Computed values

compound	space group	method	remark	highest optical phonon frequency at Γ [cm-1]
NaBiCl4	C2/m	PET-OMAD-S+D3(BJ) (machine-learned potential)	without LO-TO splitting	248